CrNi3 (P-6m2) by MEAM (force field) -> volume 11.2 Å³ per atom
PbSnTe2 (P4/mmm) by PET-OMat-S (machine-learned potential) -> volume 34.3 Å³ per atom